monoclinic Al4Sc3Sn4Y [Cm]
functional: r2SCAN meta-GGA
volume: 21.8 Å³ per atom

tetragonal Al2LiNaTe4 [I-4]
functional: PET-OMat-S (machine-learned potential)
volume: 33.1 Å³ per atom

monoclinic HfIn3Mg6Zr2 [C2/m]
functional: DFT (PBEsol)
density of states within about 0.4 eV of the Fermi level: 0.460 states/eV per atom
shear modulus (Hill average): 46.90 GPa
Young's modulus (Hill average): 115.6 GPa
highest zone-centre vibration of the computed cell: 290.9 cm⁻¹
energy of mixing from Mg2HfIn and Mg2ZrIn in the P4/mmm structure: -0.065 meV/atom
Poisson's ratio (Hill average): 0.232

3R-S2Ta [R3m], (0001)-plane biaxial strain: +2%, cell clamped out of plane
functional: rVV10
lowest optical phonon at the zone centre (negative if imaginary): 203.8 cm⁻¹